Sc3GeSe2 (0 0 1) surface in Immm; DFT (r2SCAN); surface energy 0.87 J/m²
CaMg4SnBi2 in P63/mmc, (10-11) surface; DFT (r2SCAN) (remark: perhaps lowered by a distortion); surface energy 0.55 J/m²